Crystal, Theory, Remark, Segregation energy referenced to the identical defect in bulk CoSi2 (negative values favor segregation) [eV]
diffusion of the interstitial F along the Σ5 (310)[001] symmetric tilt grain boundary in fluorite CoSi2, RPBE, not checked against measurements; some host atoms leave their sites in the lowest form, -1.36